According to r2SCAN ΔSCF on HSE06 geometries, a C atom (bonded to 2 H at 1.09 to 1.10 Å and 2 C at 1.61 Å; bonded to the added H; 0.5 Å into the 4H-SiC from the interface at the Si face (0001) of 4H-SiC) at a regular C-C bond with added 2 H (charge 0; 0.6 Å into the 4H-SiC from the interface at the Si face (0001) of 4H-SiC) in a stack of SiO<sub>2</sub> on 4H-SiC(0001) and (000-1) (model 4) (remark: atoms' shifts narrowly missed their lab check; one small model of the interface; the named bond stays whole, and another breaks) has a C 1s binding energy shift with respect to the average in the interior of defect-free 4H-SiC of 2.34 eV.

According to HSE06 ΔSCF on r2SCAN+rVV10 geometries, a Cl atom (in ClF2; bonded to 2 F, and to O of the surface) of reacted ClF3 (split into ClF2 (on O and Zn) and F (on Zn)) on hydroxylated wurtzite ZnO(0001), with 5.6 bridging OH per nm² (coverage 0.92 per nm²) (remark: not checked against measurements; the slab has an unscreened polarization field; other products may be lower; less sure, as electrons probably drifted into a level that the hole pulls down) has a Cl 2p3/2 core-level shift with respect to Cl bound to 3 F atoms in gaseous ClF<sub>3</sub> of -5.87 eV.

According to LAK on r2SCAN geometries, an O atom (bonded to 1 In, 2 Ga and 1 Zn; 3.59 Å from the defect) at interstitial H (charge -1; as H on metal; nearest metals Ga at 1.7 Å, Zn at 1.7 Å, Zn at 2.7 Å, Ga at 3.3 Å and Ga at 3.3 Å) in am-InGaZnO<sub>4</sub> (remark: such values missed their lab check; a learned potential made the glass; usually not the lowest form at this charge; includes a lasting rearrangement of the glass) has a ¹⁷O C_Q of 2.60 MHz.

At the PBEsol level, the Mo monomer at an A step (square microfacet) on Pt(111) (remark: the adatom is metastable, as it's lower once it enters or rearranges the surface; functionals disagree on its spin) shows an energy change on moving from the terrace to the foot of the step of -1.500 eV.

At the PBEsol level, the TiC(100)-supported Sb_3 cluster (bare support) (lowest-energy isomer identified, without surface reaction) (remark: the same calculation in r2SCAN+rVV10 missed its lab check) shows an energy per atom to break the cluster up completely into isolated adatoms on the surface of 0.50 eV, a detachment energy of one atom to an isolated adatom of 0.48 eV and an energy released per atom on forming the adsorbed cluster from free gas-phase atoms (positive if exothermic) of 3.54 eV.

According to optB88-vdW//rev-vdW-DF2, CCHCHCC adsorbed on Ir(211) with an O precoverage of 3.7 nm⁻² (cell cross-section 1.09 nm^2) (remark: the same calculation in rev-vdW-DF2 missed its lab check on clean surfaces) has an E<sub>f</sub> (vs. CH<sub>4</sub>(g), H<sub>2</sub>(g)) of 6.23 eV and a ΔΔE_ads vs. clean surface (positive = weaker binding) of 0.93 eV.

According to r2SCAN on HSE06 geometries, the Mn-Li pair (MnGa–LiGa) in GaN (charge +1, spin 1/2, about Cs symmetry, nucleus: N with 3 Ga at 1.94 Å, 5.13 Å from the atom with the most spin) (remark: the ground state is unsure; may not be the lowest state of this charge; may be spin-contaminated) has a ¹⁴N NQCC of 3.77 MHz and a site spin magnetisation (Voronoi-cell integration) of -0.715 electrons.

At the DD-PBE0 level, hydrogen interstitial (H_i) in amorphous In-Mg oxide with In:Mg = 5:1 (structure 2, 145 atoms per cell, E<sub>F</sub> = E<sub>C</sub>, μ = ½E(H<sub>2</sub>)) (remark: a learned potential made the glass; not checked against measurements) shows a defect formation energy at the lowest-energy site, q = +1 of -1.22 eV and a formation energy at the most stable site in charge state -1 (hydride only at charge -1) of 0.62 eV.

At the LAK on r2SCAN geometries level, an In atom (with a share of the trapped electrons; neighbours O at 2.17, 2.23, 2.32 and 2.55 Å; nearest metal In at 2.86 Å; 4.03 Å from the defect) at an O vacancy holding one H (charge -1; as H on metal; the missing O was bonded to 3 Ga; nearest metals Ga at 1.9 Å, Ga at 2.1 Å, Ga at 2.4 Å, Ga at 2.7 Å and Ga at 3.4 Å) in amorphous In-Ga-O with In:Ga = 1:2 (remark: such values missed their lab check, which had only other elements; a learned potential made the glass; it may ionize in a larger cell; metals trap two of the electrons, and in HSE06 such forms are almost never as stable as charge +1) shows a C_Q (e²qQ/h) of ¹¹⁵In of 167 MHz and an EFG tensor asymmetry of 0.51.

According to HSE06, Be-site Pb (PbBe) in wurtzite BeO (remark: spin-orbit coupling matters here, and is left out; the host's gap may be too narrow) has a (−/2−) charge transition level above the VBM of 8.14 eV and a (−/2−) charge transition level below the CBM of 1.42 eV.

According to TASK on r2SCAN+rVV10 geometries, 2H-MoSe2 (P63/mmc) with Sb on 6.25% of the Se sites (2.0×10²¹ cm⁻³) (bulk layered crystal, periodic array of neutral dopants, at the undoped r2SCAN+rVV10 lattice, no spin-orbit coupling) (remark: not checked against measurements) has a Fermi level position below the VBM in a rigid-band model of the undoped host with the same number of holes of 0.478 eV and a rigid-band density of states at the Fermi level of the undoped host at the same hole concentration of 1.4e+22 per eV per cm³.

At the ωB97M-V//ωB97X-D3(BJ) level, the gas-phase dissociative ionization e⁻ + LaCl2(OEt) → LaCl(OEt) + Cl⁺ + 2 e⁻ (remark: not checked against measurements) shows an E<sub>th</sub> (thermochemical, 0 K) of 18.38 eV.